Crystal & Space group & Case & Functional & Remark & Result \\
\hline
ligand-exchange reaction (cod)Pt(CH3)2 + SiH2Cl2 → (cod)PtH(CH3) + SiHCl2CH3 in the gas phase & - & cod: 1,5-cyclooctadiene & ωB97M-V//ωB97X-D3(BJ) & not checked against measurements & enthalpy change of the reaction at 298 K -56.4 kJ mol⁻¹; Gibbs free energy of reaction at 100 °C and 1 bar -62.7 kJ mol⁻¹; Gibbs free energy of reaction at 200 °C and 1 bar -64.5 kJ mol⁻¹; Gibbs free energy of reaction at 300 °C and 1 bar -66.3 kJ mol⁻¹; Gibbs free energy of reaction at 400 °C and 1 bar -68.1 kJ mol⁻¹ \\
amorphous InGaZnO_x (In/Ga/Zn molar ratio 1/3/6) & - & In atom (bonded to 5 O and 1 H; to 5 O without the defect; 2.23 Å from the defect) at interstitial H (charge -1; as H on metal; nearest metals Zn at 1.6 Å, In at 2.2 Å, Zn at 2.6 Å, Ga at 2.7 Å and Ga at 3.1 Å) & LAK on r²SCAN geometries & such values missed their lab check, which had only other elements; a learned potential made the glass; usually not the lowest form at this charge; includes a lasting rearrangement of the glass & QCC C_Q for In-115 173 MHz \\
Si-O bond breaking by H3PO4(aq) in SiO2 modeled as a Si(OH)2F-OSi(OH)3 cluster & - & 1 M etchant, 2 more waters treated explicitly, associative channel & ωB97M-V/C-PCM//B3LYP-D4 & this method missed its lab check; the change with temperature is unreliable & log₁₀(k_TST/s⁻¹) per bond (80 °C, [etchant] = 1 M) 4.1; log₁₀(k_TST/s⁻¹) per bond (160 °C, [etchant] = 1 M) 3.7 \\
InGaZnO4 & P2/m & Sn on Ga's site next to Zn on Ga's site, with its cations ordered, net spin 1 μB at charge +1 and 0 μB at charge 0 & r2SCAN & one charge would lose its carrier to a band; depends on the cell's size; such energies were too low in their lab check & Eem for electron capture at q = +1 (vertical, if radiative) 1.56 eV; vertical photoionization energy for hole emission from charge state +1 0.23 eV \\
amorphous InGaZnO_x (In/Ga/Zn molar ratio 5/1/6) & - & H atom (neighbours In at 1.83 Å (which has 5 O); nearest O at 2.46 and 2.52 Å) at interstitial H (charge -1; as H on metal; nearest metals In at 1.8 Å, Ga at 2.2 Å, Zn at 2.6 Å, Zn at 2.7 Å and Ga at 2.9 Å) & LAK on r²SCAN geometries & such values missed their lab check, which had only other elements; a learned potential made the glass; usually not the lowest form at this charge & nuclear quadrupole coupling constant C_Q of ²H 0.039 MHz; electric-field-gradient (EFG) asymmetry η 0.24 \\
hydroxylated monoclinic HfO2(-111) surface with terminal and bridging OH densities of 2.3 and 2.3 nm⁻², respectively & - & reaction O-H* + O-Ga(OH)2* → (O)2Ga(OH)* + H2O (condensation; following O-H* + GaMe3 → O-GaMe2* + CH4 and then O-GaMe2* + H2O → O-GaMe(OH)* + CH4 and then O-GaMe(OH)* + H2O → O-Ga(OH)2* + CH4; the grafted Ga is bonded to one O and one OH of the surface), 1.31 nm² supercell & transition-state theory on RPBE//r²SCAN+rVV10 & not checked against measurements; the products lie above the transition state & log10 k (k in s⁻¹) at 100 °C -4.5; log10 k (k in s⁻¹) at 200 °C -1.0; log10 k (k in s⁻¹) at 300 °C 1.4; log10 k (k in s⁻¹) at 400 °C 3.0 \\
MoCl5_ad on the Si termination of tetragonal MoSi2(112) already bearing Cl adatoms at an areal density of 4.8 nm⁻² & - & supercell area of 1.24 nm² & r²SCAN+rVV10//rev-vdW-DF2 & the same calculation in rev-vdW-DF2 missed its lab check on clean surfaces; the surface itself rearranges; the layer rearranges into a higher form than its reference, and a lower one may exist; it may split as it lands & binding energy to the surface (negative if bound) -1.60 eV \\
gallium vacancy in the vicinity of the interface between a pseudomorphic Al0.5Ga0.5N layer and GaN(0001) & - & Ga-polar (0001) GaN/Al0.5Ga0.5N interface 1, 3.6 Å deep in GaN, 4 N neighbours, EF = E_VBM(GaN), referenced to α-Ga & HSE06 & one site in one model; the defect moves or rebonds away from this site; a hybrid's energy for a metal is a doubtful reference; not checked against measurements & formation energy, charge state +3 5.27 eV; formation energy, charge state +2 6.20 eV \\
TaI5 + SiHCl → Ta(SiHClI)I4 (insertion, gas phase) & - & - & ωB97X-D3(BJ) & the bond is only partly broken in the product & Hirshfeld charge on Ta in the product 0.24 e; Hirshfeld charge on Si in the product 0.15 e \\
amorphous InGaZnO_x (In/Ga/Zn molar ratio 2/3/1) & - & O atom (bonded to 2 In and 2 Ga; 2.89 Å from the defect) at interstitial H (charge +1; as a hydroxyl; nearest metals Ga at 2.4 Å, Ga at 2.5 Å, In at 2.7 Å, Ga at 2.9 Å and Ga at 3.0 Å) & r2SCAN & not checked against measurements; a learned potential made the glass; without the cell's charged background, about 0.2 eV higher per unit of positive charge; with the core hole its sign may differ & O 1s BE shift (initial state only) vs. mean O BE of the defect-free film 0.20 eV; initial-state chemical shift of the O 1s XPS binding energy from the same atom's defect-free value 0.24 eV \\
In-Zn-O in the amorphous phase (In:Zn at. ratio 1:2) & - & Zn atom (neighbours O at 1.92, 1.94, 1.98 and 2.00 Å; nearest metal Zn at 2.88 Å; 2.71 Å from the defect) at interstitial H (charge +1; as a hydroxyl; nearest metals Zn at 2.3 Å, Zn at 2.5 Å, Zn at 2.5 Å, In at 2.6 Å and Zn at 2.7 Å) & r2SCAN & such values missed their lab check; a learned potential made the glass & zinc-67 quadrupolar coupling C_Q 21.2 MHz; electric-field-gradient (EFG) asymmetry η 0.76 \\
the third transition state in the aqueous oxidation of the Si-Si bond of Si(OH)3-Si(SiH3)3 (a cluster model of silicon) by peracetic acid & - & 3 further explicit waters, etchant at 1 mol/L, multistep oxidation; at this point: Si-O forms, Si-Si breaks, O-O breaks and H transfer & ωB97M-V/SMD//B3LYP-D4 & - & WBI(Si–Si_leaving) 0.67; net atomic charge of the silicon centre from intrinsic atomic orbitals 1.61 e; charge of the departing Si atom in the intrinsic atomic orbital basis -0.22 e \\
polar o-ZrO2 co-doped on the cation sublattice with Si (3.12%) and Ce (3.12%) & - & zero stress, single Zr30SiCeO64 SQS cell, homogeneous polarization switching with polar and spacer layers interchanged & r²SCAN+rVV10 & not checked against measurements & polarization reversal barrier 16.4 meV per formula unit; energy offset of the reversed-polarization state from the starting state, without dopant migration 0.5 meV per formula unit; spontaneous polarisation along c, taken as half the switched charge 46.2 μC cm⁻² \\
adsorbate-free Ir(111) & - & band of the C-C stretch of CH3 bonded to C (one mode per cell) at the reacting site before the step Et* + H* → C2H6 (earlier: C2H6 dissociates at a bond to H), 1.0 nm² surface cell & r²SCAN+rVV10 & - & average length of the bonds undergoing the stretching vibration 1.512 Å; longitudinal Cartesian force constant between the bonded atoms 19.0 eV/Å² \\
acetylacetone (enol) adsorbed on amorphous Ta2O5 with 4.7 OH per nm² & - & molecular adsorbate, areal density 0.79 nm⁻² & r²SCAN+rVV10 & one small patch, and a learned potential made the glass; the surface is metastable, as it has a lower form & smallest H-acceptor separation among surface-donated O-H···O hydrogen bonds 1.72 Å; largest change in O–H bond distance upon adsorption -0.021 Å \\
Ge & Fd-3m & ordered alloy with B on 1 of 16 Ge sites, neutral Ge15B cell of symmetry F-43m, in shear on (111) along [11-2], other stresses relaxed & r2SCAN & - & true (Cauchy) shear stress when sheared by 1.4% 0.58 GPa; true (Cauchy) shear stress when sheared by 3.5% 1.46 GPa; true (Cauchy) shear stress when sheared by 7% 2.75 GPa; true (Cauchy) shear stress when sheared by 10.5% 3.95 GPa; true (Cauchy) shear stress when sheared by 14% 5.02 GPa; true (Cauchy) shear stress when sheared by 17.5% 5.91 GPa \\